Relaxed structures from a DFT study of Cr on Si's site at the C core of the basal 30° Shockley partial in SiC (P63mc)

They can include metastable forms and reference structures, such as a clean host or a free molecule. Learned potentials proposed many of the starting structures, and made any amorphous part.

The defect in the dipole's cell (C448CrSi447, charge +2, net moment 2 μB), relaxed in r2SCAN:
896
Lattice="19.1785 -20.1684 -0.681 18.2296 20.1684 0.7312 0 0 12.3107" pbc="T T T"
C 20.709 -0.313 0.026
Si 17.144 0.31 0.033
Si 20.814 -2.203 0.143
C 15.394 -0.333 0.085
Si 11.856 0.249 0.055
C 17.269 -17.957 0.179
Si 20.835 -17.332 0.189
C 20.886 -15.442 0.244
C 20.898 -5.354 0.247
Si 19.104 -4.731 0.234
C 19.054 -2.835 0.164
C 24.432 -2.802 0.197
Si 15.492 -2.222 0.197
Si 26.204 -2.15 0.217
C 15.552 -15.433 0.276
Si 19.115 -14.808 0.254
C 19.14 -12.913 0.287
C 24.501 -12.926 0.311
Si 15.588 -12.285 0.322
Si 20.926 -12.29 0.289
C 15.593 -10.404 0.325
C 20.932 -10.398 0.302
Si 17.371 -9.772 0.302
Si 22.714 -9.765 0.323
C 17.364 -7.88 0.286
C 22.706 -7.862 0.319
Si 15.585 -7.262 0.301
Si 20.918 -7.247 0.286
C 15.566 -5.379 0.276
Si 13.785 -4.763 0.319
Si 24.471 -4.704 0.284
C 13.748 -2.876 0.288
C 13.805 -12.902 0.362
C 10.258 -10.391 0.429
C 26.288 -10.404 0.382
Si 12.038 -9.772 0.377
Si 28.071 -9.772 0.446
C 12.034 -7.894 0.36
Si 10.253 -7.287 0.423
Si 26.284 -7.22 0.392
C 10.249 -5.419 0.431
C 26.28 -5.302 0.362
Si 10.248 -2.333 0.367
C 28.067 -7.855 0.471
Si 8.478 -4.788 0.503
Si 29.896 -4.704 0.531
C 8.483 -2.912 0.546
C 31.672 -5.348 0.586
C 29.936 -2.797 0.582
Si 8.656 0.243 0.618
C 3.218 -2.844 0.663
Si 4.998 -2.221 0.652
Si 31.755 -2.194 0.671
C 5.07 -0.326 0.75
C 31.875 -0.295 0.811
Si 3.323 0.313 0.774
Si 35.422 0.323 0.821
Si 30.15 0.355 0.881
C 3.423 2.203 0.869
Si 7.049 2.788 0.936
Si 33.746 2.85 0.947
C 8.845 2.114 0.989
C 30.202 2.248 1.011
C 7.089 4.686 0.993
Si 5.303 5.338 0.961
Si 7.112 7.858 1.038
Si 28.487 2.984 1.14
Si 10.698 5.295 1.117
Si 32.023 5.382 1.062
C 10.69 7.212 1.119
C 28.49 4.831 1.163
Si 26.709 5.431 1.246
C 26.708 7.3 1.236
Si 12.473 7.851 1.201
Si 28.487 7.911 1.174
C 12.465 9.754 1.211
Si 24.925 10.403 1.231
C 24.929 12.281 1.227
Si 12.473 12.92 1.241
C 25.001 2.255 1.332
Si 12.522 2.781 1.346
C 12.497 4.681 1.251
C 23.183 4.754 1.33
Si 16.076 5.349 1.324
Si 21.4 5.377 1.348
C 16.053 7.246 1.28
C 21.384 7.266 1.312
Si 17.827 7.877 1.303
Si 23.151 7.902 1.288
C 17.818 9.766 1.291
C 23.15 9.778 1.269
Si 14.249 10.389 1.257
Si 19.596 10.401 1.293
C 14.253 12.292 1.276
C 19.603 12.294 1.299
Si 17.828 12.915 1.305
Si 23.158 12.911 1.272
C 17.851 14.806 1.334
C 23.174 14.792 1.303
Si 16.082 15.437 1.33
Si 21.41 15.432 1.336
C 14.341 2.187 1.42
C 19.71 2.215 1.438
Si 17.916 2.837 1.43
Si 23.219 2.872 1.385
C 17.867 4.726 1.359
C 16.128 17.335 1.386
Si 17.923 17.964 1.408
Si 19.808 0.321 1.548
Si 25.07 0.361 1.47
C 17.998 19.859 1.484
C 18.065 -0.322 1.582
C 23.351 -0.298 1.553
Si 14.452 0.295 1.6
C 19.929 -17.959 1.713
Si 18.169 -17.327 1.729
C 16.399 -2.847 1.736
C 21.733 -2.823 1.704
Si 18.152 -2.211 1.692
Si 23.499 -2.188 1.702
C 12.668 -0.355 1.702
C 18.214 -15.44 1.787
Si 16.45 -14.802 1.817
Si 21.793 -14.815 1.793
C 21.818 -12.916 1.825
Si 18.254 -12.289 1.832
Si 23.607 -12.295 1.848
C 18.26 -10.402 1.839
Si 20.04 -9.768 1.838
C 14.696 -7.882 1.849
C 20.032 -7.872 1.827
Si 18.249 -7.253 1.819
C 18.228 -5.365 1.785
C 23.583 -5.336 1.824
Si 16.443 -4.74 1.797
Si 21.781 -4.722 1.781
C 27.207 -2.72 1.824
Si 12.832 -2.238 1.816
C 16.471 -12.913 1.851
Si 12.927 -12.27 1.913
C 12.928 -10.398 1.907
C 23.61 -10.396 1.868
Si 14.705 -9.77 1.867
Si 25.393 -9.764 1.912
C 25.388 -7.849 1.919
Si 12.915 -7.268 1.887
Si 23.597 -7.236 1.863
C 12.897 -5.385 1.874
Si 27.191 -4.665 1.904
Si 9.364 -9.773 1.979
C 9.362 -7.901 1.968
Si 7.589 -7.275 2.027
Si 28.967 -7.231 2.026
C 28.976 -5.318 2.04
Si 11.116 -4.764 1.954
C 11.073 -2.843 1.969
C 7.597 -5.402 2.052
Si 5.838 -4.749 2.108
Si 32.584 -4.726 2.147
Si 7.662 -2.26 2.126
Si 29.052 -2.169 2.123
C 5.873 -2.857 2.167
C 32.631 -2.825 2.208
Si 2.348 -2.208 2.213
C 7.814 -0.368 2.211
Si 34.436 -2.203 2.252
C 2.415 -0.313 2.29
C 34.523 -0.306 2.348
Si 0.665 0.319 2.308
Si 6.019 0.288 2.282
C 29.28 -0.292 2.418
Si 32.777 0.332 2.375
Si 27.647 0.555 2.361
C 6.122 2.176 2.443
Si 4.343 2.821 2.426
C 32.849 2.22 2.48
Si 31.109 2.873 2.546
C 4.393 4.714 2.483
Si 9.78 2.727 2.616
C 9.791 4.646 2.621
C 31.127 4.753 2.607
Si 8.001 5.309 2.555
C 8.008 7.222 2.581
Si 9.793 7.847 2.648
C 27.626 2.373 2.706
Si 29.377 5.428 2.69
C 29.377 7.297 2.705
C 9.787 9.756 2.675
Si 11.57 10.39 2.74
Si 25.854 2.932 2.831
C 25.829 4.794 2.805
Si 13.395 5.328 2.792
C 13.376 7.231 2.754
C 18.722 7.256 2.85
C 24.044 7.283 2.825
Si 15.154 7.866 2.806
Si 20.492 7.888 2.848
Si 25.816 7.909 2.781
C 15.144 9.76 2.802
C 20.486 9.772 2.831
C 25.815 9.778 2.763
Si 16.925 10.395 2.827
Si 22.261 10.406 2.812
C 11.57 12.301 2.765
C 16.932 12.292 2.839
C 22.268 12.292 2.813
Si 15.154 12.914 2.825
Si 20.495 12.916 2.839
C 11.607 2.134 2.889
C 22.364 2.23 2.945
Si 15.239 2.823 2.947
C 15.193 4.713 2.864
C 20.53 4.736 2.899
Si 18.744 5.363 2.891
Si 24.051 5.404 2.851
C 15.178 14.809 2.854
C 20.516 14.803 2.869
Si 18.749 15.436 2.883
C 18.792 17.331 2.939
C 26.077 -0.245 3.042
C 17.041 2.206 2.978
Si 20.575 2.85 2.961
C 15.411 -0.335 3.132
C 20.717 -0.312 3.112
Si 17.154 0.31 3.094
Si 22.456 0.34 3.069
C 19.058 -2.833 3.245
Si 20.819 -2.202 3.223
C 17.27 -17.957 3.259
Si 20.837 -17.332 3.265
C 20.887 -15.442 3.321
Si 19.116 -14.808 3.331
C 20.899 -5.353 3.327
Si 19.105 -4.73 3.313
C 13.748 -2.87 3.34
C 24.454 -2.788 3.272
Si 15.495 -2.223 3.262
Si 26.237 -2.135 3.294
Si 11.793 0.254 3.292
C 15.553 -15.434 3.355
C 13.806 -12.903 3.44
C 19.141 -12.913 3.365
C 24.499 -12.923 3.389
Si 15.588 -12.285 3.399
Si 20.927 -12.29 3.366
C 15.593 -10.404 3.4
C 20.932 -10.398 3.379
Si 17.371 -9.771 3.379
Si 22.714 -9.765 3.401
C 12.034 -7.895 3.437
C 17.364 -7.88 3.363
C 22.707 -7.862 3.397
Si 15.584 -7.261 3.378
Si 20.918 -7.246 3.365
C 15.566 -5.377 3.35
C 26.284 -5.301 3.435
Si 13.785 -4.759 3.389
Si 24.479 -4.697 3.359
C 10.257 -10.392 3.509
C 26.288 -10.403 3.459
Si 12.038 -9.773 3.454
Si 28.071 -9.772 3.523
C 28.068 -7.856 3.548
Si 10.253 -7.286 3.491
Si 26.285 -7.22 3.467
C 10.249 -5.418 3.501
Si 8.477 -4.79 3.59
Si 29.897 -4.713 3.61
Si 10.231 -2.318 3.608
C 31.673 -5.351 3.664
C 8.475 -2.918 3.653
C 3.218 -2.843 3.736
C 29.939 -2.809 3.667
Si 4.999 -2.221 3.722
Si 31.757 -2.195 3.753
C 5.078 -0.326 3.796
Si 3.327 0.312 3.833
Si 8.592 0.262 3.847
C 31.878 -0.297 3.904
Si 35.424 0.322 3.904
Si 30.154 0.36 3.939
C 3.425 2.202 3.944
Si 7.035 2.803 4.02
Si 33.748 2.849 4.025
Si 5.299 5.343 4.039
C 8.811 2.139 4.082
C 30.22 2.242 4.092
C 7.081 4.696 4.072
Si 32.025 5.381 4.14
Si 7.111 7.858 4.115
C 10.219 -0.506 4.16
Si 28.508 2.95 4.204
C 28.488 4.805 4.247
Si 10.7 5.298 4.191
C 10.691 7.213 4.195
C 12.505 4.691 4.322
Si 26.712 5.423 4.322
C 26.71 7.294 4.314
Si 12.474 7.853 4.277
Si 28.487 7.91 4.254
C 12.465 9.755 4.288
C 23.15 9.777 4.346
Si 14.249 10.389 4.335
Si 24.926 10.403 4.309
C 24.929 12.281 4.304
Si 12.474 12.918 4.318
Si 23.158 12.911 4.348
C 25.006 2.27 4.405
Si 12.539 2.798 4.415
C 17.867 4.726 4.437
C 23.185 4.756 4.407
Si 16.076 5.35 4.402
Si 21.401 5.378 4.425
C 16.053 7.247 4.358
C 21.385 7.266 4.39
Si 17.827 7.878 4.381
Si 23.152 7.901 4.365
C 17.818 9.766 4.368
Si 19.596 10.401 4.37
C 14.253 12.292 4.354
C 19.603 12.294 4.377
Si 17.828 12.915 4.383
C 17.852 14.806 4.413
C 23.174 14.793 4.376
Si 16.082 15.437 4.408
Si 21.41 15.432 4.412
Si 25.116 0.396 4.523
C 14.361 2.192 4.491
C 19.71 2.216 4.515
Si 17.916 2.837 4.508
Si 23.218 2.876 4.46
C 16.129 17.334 4.467
Si 17.924 17.963 4.488
C 23.397 -0.291 4.631
Si 19.805 0.322 4.627
C 17.999 19.859 4.568
C 12.852 -0.366 4.741
C 18.055 -0.32 4.661
Si 14.542 0.298 4.66
C 19.933 -17.96 4.791
Si 18.172 -17.328 4.808
C 16.39 -2.843 4.814
C 21.745 -2.818 4.78
Si 18.148 -2.209 4.77
Si 23.515 -2.185 4.777
C 18.216 -15.44 4.865
Si 16.451 -14.802 4.895
Si 21.79 -14.811 4.871
C 16.471 -12.912 4.929
C 21.817 -12.913 4.903
Si 18.254 -12.288 4.909
Si 23.606 -12.295 4.926
C 18.26 -10.401 4.917
C 23.61 -10.396 4.946
Si 14.709 -9.776 4.945
Si 20.039 -9.768 4.916
C 14.706 -7.895 4.926
C 20.031 -7.871 4.904
Si 18.247 -7.253 4.896
Si 23.598 -7.234 4.938
C 12.929 -5.42 4.949
C 18.226 -5.363 4.862
C 23.587 -5.332 4.899
Si 16.438 -4.738 4.875
Si 21.785 -4.719 4.857
C 27.2 -2.733 4.907
Si 12.878 -2.26 4.887
Si 12.926 -12.272 4.991
C 12.928 -10.399 4.985
Si 25.394 -9.764 4.989
C 9.365 -7.891 5.046
C 25.389 -7.848 4.996
Si 12.931 -7.285 4.964
Si 11.156 -4.836 5.025
Si 27.189 -4.675 4.982
C 11.171 -3.007 5.032
Si 9.366 -9.768 5.056
Si 7.588 -7.275 5.106
Si 28.966 -7.234 5.105
C 7.591 -5.405 5.131
C 28.974 -5.322 5.119
Si 5.829 -4.754 5.186
Si 32.584 -4.728 5.226
C 5.844 -2.869 5.245
Si 7.604 -2.25 5.205
Si 29.028 -2.186 5.186
C 32.631 -2.827 5.289
Si 2.356 -2.208 5.291
Si 34.435 -2.204 5.332
C 7.615 -0.357 5.303
C 2.436 -0.313 5.368
C 29.181 -0.278 5.427
C 34.521 -0.307 5.431
Si 0.676 0.318 5.388
Si 5.929 0.304 5.37
Si 32.777 0.333 5.452
C 6.098 2.19 5.521
Si 4.332 2.832 5.505
C 32.852 2.22 5.561
Si 31.115 2.875 5.623
C 4.387 4.721 5.561
Si 8.002 5.311 5.632
Si 27.621 0.541 5.742
Si 9.799 2.743 5.679
C 9.797 4.656 5.696
C 31.128 4.752 5.686
C 8.008 7.223 5.659
Si 9.793 7.848 5.725
C 27.603 2.336 5.774
Si 29.375 5.42 5.766
C 13.376 7.234 5.832
C 29.376 7.289 5.783
C 9.787 9.756 5.752
C 25.817 9.779 5.84
Si 11.57 10.389 5.818
C 11.57 12.301 5.843
C 10.247 -0.51 5.901
C 11.64 2.159 5.942
Si 25.829 2.937 5.917
C 15.192 4.716 5.943
C 25.828 4.792 5.885
Si 13.396 5.333 5.869
Si 24.048 5.405 5.929
C 18.722 7.256 5.927
C 24.044 7.283 5.903
Si 15.155 7.867 5.884
Si 20.492 7.888 5.925
Si 25.817 7.909 5.858
C 15.144 9.761 5.881
C 20.486 9.772 5.908
Si 16.926 10.395 5.904
Si 22.261 10.406 5.89
C 16.931 12.292 5.917
C 22.268 12.293 5.891
Si 15.154 12.913 5.903
Si 20.496 12.917 5.917
C 15.177 14.808 5.932
C 20.518 14.804 5.947
C 22.366 2.231 6.02
Si 15.239 2.826 6.025
Si 20.575 2.851 6.038
C 20.53 4.737 5.975
Si 18.744 5.363 5.968
Si 18.751 15.437 5.961
C 18.796 17.332 6.017
Si 22.467 0.342 6.143
C 17.041 2.208 6.058
C 15.411 -0.329 6.236
C 20.725 -0.31 6.183
C 26.068 -0.263 6.165
Si 11.875 0.271 6.19
Si 17.154 0.313 6.188
C 17.27 -17.957 6.338
Si 20.837 -17.332 6.345
C 19.06 -2.832 6.32
Si 20.822 -2.2 6.298
C 15.553 -15.434 6.434
C 20.887 -15.442 6.399
Si 19.116 -14.807 6.409
C 19.141 -12.913 6.443
Si 20.927 -12.29 6.444
C 17.363 -7.879 6.441
Si 20.919 -7.245 6.441
C 15.565 -5.377 6.43
C 20.9 -5.351 6.402
Si 19.106 -4.729 6.389
Si 24.477 -4.702 6.438
C 13.749 -2.865 6.435
C 24.452 -2.792 6.354
Si 15.496 -2.218 6.351
Si 26.235 -2.169 6.388
C 13.807 -12.904 6.518
C 24.501 -12.926 6.466
Si 15.589 -12.285 6.477
C 15.593 -10.404 6.48
C 20.933 -10.398 6.457
C 26.288 -10.403 6.537
Si 12.037 -9.772 6.532
Si 17.371 -9.771 6.457
Si 22.714 -9.765 6.478
C 12.033 -7.893 6.515
C 22.707 -7.861 6.473
Si 15.583 -7.261 6.456
Si 26.285 -7.223 6.545
C 26.282 -5.305 6.514
Si 13.785 -4.756 6.471
Si 10.253 -2.311 6.502
C 10.257 -10.392 6.585
Si 28.071 -9.773 6.602
C 28.067 -7.857 6.627
Si 10.254 -7.282 6.578
C 10.251 -5.411 6.584
C 31.669 -5.347 6.742
Si 8.481 -4.782 6.656
Si 29.892 -4.71 6.687
C 8.49 -2.904 6.697
C 29.926 -2.795 6.739
C 3.22 -2.843 6.82
Si 5.001 -2.22 6.808
Si 31.748 -2.199 6.827
Si 8.671 0.252 6.751
C 5.076 -0.326 6.908
Si 3.327 0.313 6.931
C 31.845 -0.297 6.968
Si 35.422 0.322 6.981
Si 30.129 0.377 7.021
C 3.424 2.203 7.025
C 8.842 2.121 7.136
Si 7.047 2.79 7.088
Si 33.748 2.85 7.105
C 7.088 4.688 7.147
Si 5.302 5.339 7.115
C 30.209 2.246 7.166
Si 32.025 5.381 7.219
Si 7.111 7.86 7.192
Si 28.5 2.946 7.301
C 28.478 4.794 7.321
Si 10.697 5.301 7.27
C 10.69 7.216 7.274
Si 28.487 7.909 7.33
C 12.501 4.698 7.4
Si 26.705 5.423 7.404
C 16.053 7.247 7.436
C 26.709 7.293 7.392
Si 12.473 7.853 7.356
Si 23.151 7.901 7.443
C 12.465 9.755 7.366
C 17.818 9.767 7.446
C 23.15 9.777 7.424
Si 14.249 10.389 7.413
Si 19.596 10.401 7.448
Si 24.925 10.403 7.386
C 14.252 12.293 7.432
C 24.929 12.281 7.382
Si 12.473 12.919 7.396
Si 23.158 12.911 7.428
C 24.999 2.268 7.49
Si 12.532 2.805 7.483
Si 23.209 2.877 7.541
C 17.867 4.727 7.515
C 23.183 4.757 7.485
Si 16.076 5.351 7.48
Si 21.399 5.379 7.503
C 21.384 7.267 7.467
Si 17.827 7.878 7.459
C 19.603 12.294 7.455
Si 17.828 12.915 7.461
C 17.851 14.806 7.49
C 23.174 14.793 7.459
Si 16.082 15.437 7.486
Si 21.411 15.432 7.492
C 16.129 17.334 7.545
Si 25.093 0.394 7.642
C 14.347 2.196 7.569
C 19.71 2.216 7.591
Si 17.916 2.839 7.585
Si 17.924 17.963 7.565
C 17.999 19.859 7.644
C 18.066 -0.321 7.736
C 23.382 -0.294 7.71
Si 14.467 0.303 7.747
Si 19.809 0.322 7.701
Si 18.152 -2.21 7.846
C 12.704 -0.354 7.795
C 19.93 -17.959 7.869
Si 18.171 -17.326 7.885
C 18.215 -15.439 7.942
Si 21.794 -14.815 7.948
C 18.228 -5.364 7.939
Si 21.783 -4.72 7.935
C 16.398 -2.846 7.891
C 21.741 -2.819 7.859
Si 23.509 -2.188 7.86
Si 16.451 -14.802 7.973
C 16.472 -12.912 8.007
C 21.818 -12.916 7.981
Si 18.255 -12.288 7.987
Si 23.606 -12.295 8.003
C 18.261 -10.401 7.994
C 23.61 -10.396 8.023
Si 14.703 -9.77 8.022
Si 20.04 -9.768 7.993
C 14.695 -7.881 8.004
C 20.032 -7.871 7.981
Si 12.914 -7.265 8.041
Si 18.248 -7.253 7.973
Si 23.598 -7.235 8.017
C 12.896 -5.379 8.026
C 23.585 -5.334 7.977
Si 16.443 -4.739 7.951
C 27.192 -2.741 7.992
Si 12.836 -2.227 7.969
Si 12.925 -12.273 8.067
C 12.927 -10.4 8.062
Si 9.364 -9.771 8.133
Si 25.393 -9.765 8.067
C 9.363 -7.899 8.121
C 25.388 -7.85 8.074
Si 11.116 -4.753 8.107
Si 27.186 -4.681 8.064
C 11.071 -2.82 8.12
Si 7.59 -7.273 8.181
Si 28.966 -7.233 8.183
C 7.599 -5.399 8.205
C 28.973 -5.319 8.197
Si 5.84 -4.747 8.263
Si 32.581 -4.725 8.303
C 5.88 -2.854 8.322
Si 7.672 -2.257 8.28
Si 29.018 -2.187 8.27
C 32.624 -2.822 8.365
Si 2.349 -2.208 8.368
Si 34.431 -2.203 8.408
C 7.842 -0.365 8.363
C 2.418 -0.313 8.446
Si 6.032 0.288 8.437
C 29.151 -0.273 8.504
C 34.507 -0.305 8.503
Si 0.668 0.32 8.464
Si 32.757 0.335 8.53
C 6.126 2.176 8.597
C 32.843 2.22 8.637
Si 4.345 2.82 8.581
C 4.394 4.714 8.639
Si 31.107 2.875 8.71
Si 7.996 5.314 8.71
C 8.006 7.226 8.736
Si 9.767 2.74 8.755
C 9.784 4.657 8.774
C 31.124 4.752 8.762
Si 29.372 5.418 8.846
Si 9.792 7.848 8.804
C 9.787 9.756 8.831
Si 27.604 0.542 8.912
C 27.593 2.336 8.865
Si 13.395 5.33 8.949
C 13.376 7.232 8.911
C 29.374 7.289 8.857
Si 25.815 7.909 8.937
C 25.816 9.777 8.917
Si 11.57 10.389 8.896
C 11.569 12.301 8.921
C 11.6 2.204 9.012
Si 25.82 2.937 9.008
C 15.192 4.714 9.02
C 25.825 4.793 8.965
Si 18.742 5.363 9.047
Si 24.045 5.406 9.01
C 18.721 7.256 9.005
C 24.043 7.284 8.981
Si 15.154 7.866 8.963
Si 20.491 7.889 9.003
C 15.144 9.761 8.958
C 20.486 9.772 8.986
Si 16.925 10.395 8.982
Si 22.261 10.406 8.967
C 16.931 12.293 8.995
C 22.267 12.292 8.968
Si 15.153 12.914 8.981
Si 20.495 12.917 8.994
C 15.175 14.81 9.009
C 20.516 14.803 9.024
Si 18.75 15.436 9.039
C 17.04 2.206 9.133
C 22.358 2.231 9.099
Si 15.238 2.824 9.102
Si 20.571 2.851 9.117
C 20.528 4.737 9.054
C 18.794 17.331 9.094
C 26.039 -0.267 9.238
Si 17.15 0.31 9.25
Si 22.446 0.339 9.223
C 15.406 -0.335 9.287
C 20.709 -0.312 9.258
C 17.268 -17.956 9.413
Si 20.838 -17.332 9.42
C 19.055 -2.834 9.399
C 24.445 -2.794 9.434
Si 15.492 -2.223 9.417
Si 20.815 -2.201 9.377
Cr 11.735 0.281 9.415
C 15.552 -15.433 9.509
C 20.888 -15.442 9.476
Si 19.116 -14.807 9.486
C 19.141 -12.913 9.52
C 24.499 -12.923 9.544
Si 20.927 -12.29 9.521
C 20.932 -10.398 9.534
Si 17.371 -9.771 9.534
C 17.364 -7.879 9.517
Si 15.584 -7.261 9.533
Si 20.918 -7.246 9.519
C 15.566 -5.378 9.505
C 20.898 -5.353 9.48
Si 13.785 -4.759 9.543
Si 19.105 -4.73 9.467
Si 24.474 -4.703 9.518
C 13.746 -2.871 9.494
Si 26.226 -2.166 9.473
C 13.806 -12.903 9.594
Si 15.588 -12.285 9.553
C 15.593 -10.404 9.554
C 26.288 -10.403 9.615
Si 12.038 -9.772 9.608
Si 22.714 -9.766 9.556
C 12.034 -7.894 9.591
C 22.707 -7.862 9.551
Si 10.254 -7.285 9.644
Si 26.284 -7.223 9.624
C 26.28 -5.306 9.595
C 10.257 -10.39 9.662
Si 28.071 -9.773 9.68
C 28.067 -7.856 9.704
C 10.25 -5.416 9.653
Si 8.479 -4.789 9.746
C 31.667 -5.345 9.819
Si 29.89 -4.703 9.767
C 8.478 -2.916 9.81
C 29.92 -2.787 9.82
Si 10.239 -2.317 9.78
C 3.221 -2.843 9.891
Si 5.002 -2.22 9.877
Si 31.741 -2.194 9.907
C 5.084 -0.325 9.949
C 31.829 -0.292 10.048
Si 3.33 0.313 9.986
Si 8.601 0.269 10.014
Si 35.42 0.323 10.055
Si 30.102 0.38 10.142
C 3.427 2.203 10.099
C 8.814 2.145 10.235
C 30.197 2.253 10.247
Si 7.034 2.805 10.176
Si 33.746 2.851 10.182
C 7.081 4.698 10.227
Si 5.299 5.343 10.195
Si 10.698 5.296 10.347
Si 32.024 5.382 10.296
Si 7.11 7.859 10.271
C 10.201 -0.533 10.442
Si 28.48 2.952 10.402
C 28.48 4.805 10.397
C 10.69 7.212 10.351
Si 12.473 7.851 10.434
Si 28.486 7.911 10.406
C 12.465 9.754 10.444
C 12.502 4.687 10.479
Si 26.705 5.427 10.484
C 16.052 7.245 10.514
C 21.384 7.267 10.545
C 26.708 7.297 10.469
Si 17.826 7.877 10.537
Si 23.15 7.903 10.521
C 17.818 9.766 10.524
C 23.15 9.778 10.501
Si 14.248 10.389 10.491
Si 19.596 10.401 10.526
Si 24.925 10.404 10.463
C 14.251 12.293 10.509
C 19.603 12.294 10.533
C 24.929 12.283 10.458
Si 12.472 12.921 10.474
Si 17.827 12.915 10.539
Si 23.159 12.912 10.503
C 23.175 14.794 10.531
C 14.355 2.186 10.645
C 24.988 2.26 10.567
Si 12.539 2.788 10.57
Si 23.209 2.875 10.619
C 17.865 4.725 10.593
C 23.18 4.757 10.564
Si 16.074 5.348 10.559
Si 21.398 5.379 10.581
C 17.851 14.806 10.568
Si 16.082 15.437 10.563
Si 21.411 15.433 10.567
C 16.128 17.335 10.62
Si 17.923 17.964 10.642
Si 25.068 0.374 10.722
C 19.706 2.215 10.671
Si 17.912 2.836 10.664
C 17.997 19.86 10.72
C 18.047 -0.321 10.816
C 23.349 -0.294 10.771
Si 14.515 0.289 10.808
Si 19.797 0.32 10.78
C 19.932 -17.96 10.945
C 21.733 -2.823 10.935
Si 18.144 -2.211 10.925
Si 23.496 -2.185 10.935
C 12.838 -0.406 10.941
Si 18.171 -17.328 10.962
C 18.215 -15.439 11.019
Si 16.45 -14.802 11.05
Si 21.79 -14.811 11.027
C 18.225 -5.364 11.017
Si 16.437 -4.739 11.03
Si 21.781 -4.722 11.013
C 16.386 -2.844 10.97
C 16.47 -12.911 11.084
C 21.817 -12.913 11.059
Si 12.926 -12.269 11.144
Si 18.254 -12.288 11.064
Si 23.606 -12.295 11.082
C 12.929 -10.397 11.14
C 18.26 -10.401 11.072
C 23.61 -10.396 11.101
Si 14.709 -9.776 11.1
Si 20.039 -9.769 11.071
Si 25.393 -9.765 11.146
C 14.707 -7.895 11.082
C 20.031 -7.872 11.059
Si 12.932 -7.287 11.119
Si 18.247 -7.253 11.051
Si 23.597 -7.237 11.095
C 12.93 -5.422 11.105
C 23.582 -5.337 11.055
Si 27.187 -4.674 11.142
C 27.192 -2.739 11.067
Si 12.873 -2.279 11.051
Si 9.366 -9.768 11.211
C 9.366 -7.891 11.199
C 25.388 -7.85 11.153
Si 11.154 -4.844 11.184
C 11.168 -3.02 11.2
Si 7.588 -7.276 11.26
Si 28.966 -7.232 11.26
C 7.59 -5.406 11.285
C 28.973 -5.319 11.275
Si 5.829 -4.754 11.341
Si 32.583 -4.725 11.38
C 5.844 -2.868 11.401
C 32.628 -2.823 11.437
Si 2.356 -2.208 11.445
Si 7.605 -2.25 11.362
Si 29.016 -2.159 11.362
Si 34.433 -2.202 11.483
C 7.612 -0.354 11.465
C 2.435 -0.313 11.52
Si 0.675 0.318 11.539
Si 5.927 0.306 11.527
C 29.142 -0.257 11.628
C 34.514 -0.305 11.575
Si 32.768 0.336 11.604
C 6.099 2.191 11.678
C 32.844 2.223 11.712
Si 4.333 2.833 11.661
C 4.387 4.722 11.717
Si 9.798 2.739 11.84
Si 31.105 2.876 11.787
C 31.125 4.756 11.839
Si 8.002 5.31 11.788
C 8.008 7.222 11.815
C 27.586 2.376 11.936
C 9.796 4.652 11.854
Si 29.375 5.429 11.919
C 29.376 7.297 11.932
Si 9.793 7.846 11.882
C 9.787 9.755 11.908
C 25.82 4.801 12.041
Si 13.392 5.324 12.03
C 13.374 7.228 11.99
Si 15.153 7.865 12.04
Si 25.815 7.912 12.014
C 15.143 9.76 12.036
C 25.816 9.781 11.994
Si 11.57 10.39 11.973
Si 22.261 10.406 12.045
C 11.569 12.301 11.998
C 22.269 12.293 12.046
C 10.225 -0.531 12.118
C 11.634 2.145 12.1
Si 25.829 2.941 12.072
C 15.19 4.71 12.1
C 20.529 4.737 12.131
Si 18.743 5.363 12.124
Si 24.045 5.409 12.086
C 18.722 7.256 12.083
C 24.042 7.287 12.058
Si 20.492 7.888 12.081
C 20.486 9.772 12.064
Si 16.925 10.394 12.06
C 16.931 12.292 12.072
Si 15.153 12.914 12.058
Si 20.496 12.917 12.072
C 15.176 14.809 12.086
C 20.518 14.804 12.101
Si 18.751 15.437 12.116
C 25.946 -0.286 12.243
C 17.037 2.205 12.215
C 22.359 2.23 12.179
Si 15.233 2.819 12.183
Si 20.573 2.85 12.195
C 18.796 17.332 12.171
Si 22.447 0.337 12.296
Si 27.581 0.559 12.292
